Calculated properties

With transition-state theory on optB88-vdW//r²SCAN+rVV10, we obtain for the reaction AlMe2(OiPr) → AlMe(OiPr)* + Me* (AlMe2(OiPr) = isopropoxodimethylaluminium) at a full inhibitor layer of aniline (bound by aniline → C6H6N* + ½ H2; 2.7 per nm²) on bare W(110) (1.48 nm² cell, gas at 10 Pa) (remark: not checked against measurements; an unconfirmed saddle; the inhibitors move aside, over an unknown barrier; the top may be a constrained point on the way into the layer; with estimated vibrations) a decadic logarithm of the rate coefficient in s⁻¹ for reaction out of the adsorbed state at 250 °C of 0.0. With transition-state theory on ωB97M-V//r²SCAN+rVV10, we obtain for the reaction O-H* + Ru(EtCp)(NC4H4) → O-Ru(EtCp)* + pyrrole (Ru(EtCp)(NC4H4) = (ethylcyclopentadienyl)(pyrrolyl)ruthenium) at a full inhibitor layer of (dimethylamino)trimethylsilane (bound by SiMe3(NMe2) + H* → SiC3H9* + C2H7N; 2.8 per nm²), less one molecule per cell, on amorphous SiO2 with 4.1 OH per nm² (1.45 nm² cell, gas at 10 Pa) (remark: not checked against measurements; from a constrained structure, not a true saddle; one patch of a glass that a learned potential made; the slab has a lower form; the top may be a constrained point on the way into the layer; with estimated vibrations) an activation energy of the reaction from the adsorbed state, from the local Arrhenius slope at 250 °C of 1.18 eV, a decadic logarithm of the rate coefficient in s⁻¹ for reaction out of the adsorbed state at 250 °C of 0.5, a log10 of the rate constant of the reverse reaction in s⁻¹ at 250 °C of 6.1 and a log10 of the reaction probability at 250 °C of -10.7.